Calculations on antiperovskite MgCo3C in Pm-3m with LDA yield a largest spin moment on one atom of 0.253 μB.

With r2SCAN, we obtain for Li$_{2}$CuFeO$_{3}$ in P4$_{2}$/mnm a largest spin moment on one atom of 3.490 μB.

With PBE, we obtain for MgFeF$_{4}$ in Cmmm a largest spin moment on one atom of 3.682 μB.

Calculations on V$_{2}$Se$_{5}$ in Cmmm with PBEsol yield a largest spin moment on one atom of 0.643 μB and an energy relative to the I4/mmm structure of -130.3 meV/atom.

Calculations on Mn$_{2}$Ge$_{2}$O$_{7}$ in C2/m with r2SCAN yield a largest spin moment on one atom of 3.790 μB.

With PBE+U, we obtain for Cs$_{2}$Co$_{2}$P$_{2}$O$_{7}$ in Imm2 a largest spin moment on one atom of 2.640 μB.

With PBE+U, we obtain for Mn$_{3}$Ta$_{2}$O$_{8}$ in C2/c a largest spin moment on one atom of 4.580 μB.

With r²SCAN+rVV10, we obtain for Ca$_{2}$Cr$_{2}$O$_{5}$ in Pbam (remark: not the ground state) a largest spin moment on one atom of 2.288 μB.

Calculations on tetragonal CaEuO₆Ti₂ in P4/mmm (lattice parameters set to EuSrTi₂O₆ values) with PBEsol yield a largest spin moment on one atom of 6.467 μB.

With PBE+U, we obtain for Eu2SrNi6As6 in Immm a largest spin moment on one atom of 6.700 μB.

With PBE+U, we obtain for BaSr$_{4}$V$_{5}$O$_{15}$ in P4/mmm a largest spin moment on one atom of 1.250 μB.

With r2SCAN, we obtain for CsBaCrO$_{3}$ in Cmce a largest spin moment on one atom of 2.840 μB.